Simulation summary

Q: What does SCAN give for RbMgAgTe2 (space group I-4m2) (-1% uniaxial strain along [001])?
A: The volume is 31.5 Å^3/atom.

Task: estimate the mBEEF result for Au<sub>4</sub>BrClK<sub>6</sub> (space group No. 139).
Answer: volume 32.0 Å^3/atom

Task: estimate the DFT-LDA result for delta-Al<sub>3</sub>Pd<sub>2</sub> (at 3 GPa).
Answer: volume 15.1 Å^3/atom

Task: estimate the MACE-MPA-0 (machine-learned potential) result for CuIrMo<sub>6</sub> (space group No. 200).
Answer: volume 15.2 Å^3/atom